{"compound": "Ti3Co2Al3", "space_group": "P-62m", "system": "(10-10) surface, 11.6 Å film", "method": "DFT-HSE06", "remark": "doubtful: it includes the strain energy of another functional's geometry", "specific surface energy [J/m2]": 2.62}
{"compound": "Pb2Sn2SeTe3", "space_group": "R-3m, rhombohedral", "system": "(10-10) facet, slab thickness = 5.1 Å", "method": "DFT-r2SCAN", "specific surface energy [J/m2]": 0.21}
{"compound": "InGa2AlP4", "space_group": "P3m1, trigonal", "system": "(11-20) facet, slab thickness = 5.9 Å", "method": "DFT-r2SCAN", "specific surface energy [J/m2]": 0.81}
{"compound": "Rh2O3(II)-type Fe2O3", "space_group": "Pbcn", "system": "(100) surface, 13.8 Å film", "method": "DFT-HSE06", "remark": "doubtful: it includes the strain energy of another functional's geometry", "specific surface energy [J/m2]": 1.08, "observed": "Fe2O3 (R-3c): mean surface energy = 1.357 J/m²"}
{"compound": "SrMg4Ga2", "space_group": "Cmmm, orthorhombic", "system": "(100) facet, slab thickness = 6.8 Å", "method": "HISS", "remark": "doubtful: it includes the strain energy of another functional's geometry", "specific surface energy [J/m2]": 0.92}
{"compound": "CsSrCl3", "space_group": "P4/mbm", "system": "(100) surface, 15.5 Å film", "method": "HSE12s", "remark": "doubtful: it includes the strain energy of another functional's geometry", "specific surface energy [J/m2]": 0.23}
{"compound": "NaLuO2", "space_group": "R-3m, rhombohedral", "system": "(10-10) facet, slab thickness = 3.8 Å", "method": "DFT-HSE06", "remark": "doubtful: it includes the strain energy of another functional's geometry", "specific surface energy [J/m2]": 1.35}
{"compound": "SnSi3C2Ge2", "space_group": "Fmm2, orthorhombic", "system": "(110) facet, slab thickness = 4.9 Å", "method": "DFT-PBEsol", "specific surface energy [J/m2]": 0.67}
{"compound": "Ti6SnSb2", "space_group": "P-62m", "system": "(10-10) surface, 18.6 Å film", "method": "HISS", "remark": "doubtful: it includes the strain energy of another functional's geometry", "specific surface energy [J/m2]": 1.75}
{"compound": "InMnF3", "space_group": "Ama2, orthorhombic", "system": "(100) facet, slab thickness = 6.1 Å", "method": "DFT-r2SCAN", "remark": "not the ground state", "specific surface energy [J/m2]": 0.23}
{"compound": "Zr2ZnAl", "space_group": "Amm2, orthorhombic", "system": "(010) facet, slab thickness = 10.1 Å", "method": "DFT-r2SCAN", "specific surface energy [J/m2]": 1.81}
{"compound": "Ca3Ga4Al2", "space_group": "C2/m", "system": "(010) surface, 4.4 Å film", "method": "SevenNet-0 (machine-learned potential)", "specific surface energy [J/m2]": 0.67}
{"compound": "BeZn4S5", "space_group": "I-4m2", "system": "(100) surface, 7.4 Å film", "method": "DFT-PBEsol", "specific surface energy [J/m2]": 0.54}
{"compound": "La2SnSe5", "space_group": "Pbam, orthorhombic", "system": "(100) facet, slab thickness = 8.1 Å", "method": "r²SCAN+SOC", "remark": "doubtful: it includes the strain energy of another functional's geometry", "specific surface energy [J/m2]": 0.33}
{"compound": "VAlO3", "space_group": "P21/m, monoclinic", "system": "(100) facet, slab thickness = 19.6 Å", "method": "DFT-HSE06", "remark": "not the ground state", "specific surface energy [J/m2]": 1.57}
{"compound": "MgTe", "space_group": "P42/mnm, tetragonal", "system": "(100) facet, slab thickness = 3.9 Å", "method": "DFT-r2SCAN", "specific surface energy [J/m2]": 0.26}
{"compound": "ScZr4Cu", "space_group": "P4/mmm", "system": "(101) surface, 12.3 Å film", "method": "DFT (LDA)", "remark": "doubtful: it includes the strain energy of another functional's geometry", "specific surface energy [J/m2]": 1.91}
{"compound": "V2NiCu", "space_group": "P4/mmm, tetragonal", "system": "(110) facet, slab thickness = 5.3 Å", "method": "DFT-HSE06", "remark": "doubtful: it includes the strain energy of another functional's geometry", "specific surface energy [J/m2]": 2.49}
{"compound": "KZn4P3", "space_group": "R-3m, rhombohedral", "system": "(11-20) facet, slab thickness = 6.0 Å", "method": "MACE-MPA-0+D3(BJ) (machine-learned potential)", "specific surface energy [J/m2]": 0.77}
{"compound": "CsHO", "space_group": "Pnma, orthorhombic", "system": "(100) facet, slab thickness = 11.0 Å", "method": "HISS+SOC", "remark": "doubtful: it includes the strain energy of another functional's geometry", "specific surface energy [J/m2]": 0.20}
{"compound": "La4In3", "space_group": "R-3", "system": "(11-20) surface, 14.6 Å film", "method": "r²SCAN+SOC", "remark": "doubtful: it includes the strain energy of another functional's geometry", "specific surface energy [J/m2]": 0.77}
{"compound": "AgCuAl2S4", "space_group": "I-42m, tetragonal", "system": "(100) facet, slab thickness = 5.3 Å", "method": "r²SCAN+D3(BJ)-ATM", "specific surface energy [J/m2]": 1.32}
{"compound": "NaBaAgSnSe4", "space_group": "I-4, tetragonal", "system": "(100) facet, slab thickness = 11.1 Å", "method": "PET-MAD-S 1.6 (machine-learned potential)", "specific surface energy [J/m2]": 0.27}
{"compound": "Nb3CN2", "space_group": "P-62m, hexagonal", "system": "(10-10) facet, slab thickness = 17.8 Å", "method": "DFT-r2SCAN", "specific surface energy [J/m2]": 2.82}
{"compound": "B2 KF", "system": "(110) facet, slab thickness = 13.5 Å", "method": "WC", "specific surface energy [J/m2]": 0.36}
{"compound": "YbHg2", "space_group": "P6/mmm", "system": "(10-11) surface, 10.6 Å film", "method": "GAM", "remark": "doubtful: it includes the strain energy of another functional's geometry", "specific surface energy [J/m2]": 0.35}
{"compound": "LiSnBr3", "space_group": "P21/m, monoclinic", "system": "(010) facet, slab thickness = 8.6 Å", "method": "HISS", "remark": "doubtful: it includes the strain energy of another functional's geometry", "specific surface energy [J/m2]": 0.07}
{"compound": "Pb4GeTe5", "space_group": "I4", "system": "(110) surface, 14.2 Å film", "method": "HISS", "remark": "doubtful: it includes the strain energy of another functional's geometry", "specific surface energy [J/m2]": 0.23}
{"compound": "Sr2ZnNBi", "space_group": "P21/m, monoclinic", "system": "(010) facet, slab thickness = 8.4 Å", "method": "r²SCAN+D3(BJ)-ATM", "specific surface energy [J/m2]": 0.88}
{"compound": "SrZn", "space_group": "Pnma, orthorhombic", "system": "(001) facet, slab thickness = 15.5 Å", "method": "PET-MAD-S 1.6 (machine-learned potential)", "specific surface energy [J/m2]": 0.55}
{"compound": "RhNiCu2", "space_group": "R-3m, rhombohedral", "system": "(11-20) facet, slab thickness = 6.4 Å", "method": "PET-OMat-S (machine-learned potential)", "specific surface energy [J/m2]": 1.99}
{"compound": "TiAgAl2", "space_group": "P4mm", "system": "(110) surface, 6.3 Å film", "method": "DFT-r2SCAN", "specific surface energy [J/m2]": 1.33}